Calculated properties

InGa3P2Sb2 in R3m, neutral Sb vacancy (next to 1 Ga and 3 In), 32-atom cell by DFT (r2SCAN) (remark: doubtful: the moment doesn't fit the electron count, so bands are partly filled on this k-mesh) => calculated energy separation between the highest filled and lowest empty states 0.000 eV
KNa2CrO4 (100) in I-42m, film 5.7 angstroms in thickness by DFT (PBEsol) => electronic DOS in a window of about ±0.2 eV centered on the Fermi energy 0.594 states/eV per atom, spin polarisation near the Fermi level 100 %, largest local magnetic moment (spin contribution) 0.749 μB
HfBi2Sb in Cmc2_1 by DFT (r2SCAN) => bulk elastic modulus 70 GPa
Sr4Ca4Mg3Ag in P1 by DFT (r2SCAN) => heat of formation -0.05 eV per atom
K2ZnF4 in I4/mmm, Cl substituting for F (6-fold site), 1 in 20 by SevenNet-l3i5 (machine-learned potential) => substitution energy 2.51 eV
Sc2Ru12P7 in P-6 by HSEsol => electronic DOS in a window of about ±0.4 eV centered on the Fermi energy 0.320 states/eV per atom
Be2Hg2STe3 in Pmm2, V substituting for Be (next to 4 Te), 1 in 8 by DFT (r2SCAN) => lattice constant a 4.127 angstrom, lattice parameter b 4.271 angstrom, unit-cell edge length c 12.16 angstrom, mean dopant-site bond length (CN = 4) 2.689 angstrom, relative change in volume per atom 2.225 %
ScZrZn2 in P4/mmm by DFT (LDA) => electronic DOS in a window of about ±0.4 eV centered on the Fermi energy 0.848 states/eV per atom
Sc2SiO5 in I41/amd by MACE-MPA-0 (machine-learned potential) => C44 83.97 GPa, Poisson's ratio (Voigt–Reuss–Hill average) 0.270, longitudinal sound velocity v_l (polycrystalline) 9.144 km s⁻¹, transverse sound velocity v_t of the polycrystalline aggregate 5.134 km s⁻¹, Θ_D (elastic) 728.4 K
HfTa2Nb3C6 in P3m1, Ge(C) center (site 5 of 6), on 1 of 24 sublattice sites by r2SCAN+rVV10+SOC (remark: doubtful: it includes the strain energy of another functional's geometry) => substitution energy 3.66 eV
LiInF3, thin (001)-oriented layer, thickness ≈ 13 Å, indices referred to the ordered cell, Al substituted for the outermost In by hybrid DFT (HSE06) (remark: doubtful: this k-mesh is coarse for a metal) => workfunction 4.66 eV
Hf4Sb2AsP in P-3m1, As(i) (q = 0) center, supercell size: 32 atoms by hybrid DFT (HSE06) => electronic DOS in a window of about ±0.4 eV centered on the Fermi energy 0.278 states/eV per atom
CoGa2Al6 (001) in Immm, film 18.7 angstroms in thickness by DFT (PBEsol) => workfunction 4.47 eV
Ca4Y3ScTe8 in R-3m, neutral Sc interstitial, 32-atom cell, from the pure elements by DFT (PBEsol) => energy of formation 2.70 eV
TiRu2NiAlSi in I4mm by PET-OMat-S (machine-learned potential) => V/N 13.2 Å3/atom
WPdNi4 in F-43m by MVS => electronic DOS in a window of about ±0.4 eV centered on the Fermi energy 0.801 states/eV per atom
Ru2Rh2NiAl5, thin (110)-oriented layer, ~8 Å thick by DFT (PBEsol) => workfunction 4.82 eV
Ti3AlC2 in P63/mmc, P substituting for C, 1 in 16 by r2SCAN+SOC => electronic DOS in a window of about ±0.4 eV centered on the Fermi energy 0.311 states/eV per atom
Zr4Co7Ge3Si3 in R3m, neutral Zr vacancy (13-fold site), 34-atom cell, from the pure elements by PET-OMat-S (machine-learned potential) => energy of formation 3.56 eV
Hf3TiAl8 in R3m by r2SCAN+D3(BJ)+SOC => electronic DOS in a window of about ±0.4 eV centered on the Fermi energy 0.352 states/eV per atom
Ti3Pd4In2 (10-10) in P-3m1, film 15.4 angstroms in thickness by WC => magnetic moment per atom 0.12 Bohr magnetons per atom
MgYScAl in F-43m, Al(Y) (q = 0) center, 32-atom supercell, referenced to the pure elements by MACE-MPA-0 (machine-learned potential) => energy of formation 0.93 eV
SrBiSe2F, Ge(Bi) center in a sheet, on 1 of 4 sublattice sites by optPBE-vdW (remark: doubtful) => workfunction 5.37 eV
Mg2RhAu (110) in P4/mmm, film 11.4 angstroms in thickness by DFT (PBEsol) => electronic DOS in a window of about ±0.2 eV centered on the Fermi energy 0.348 states/eV per atom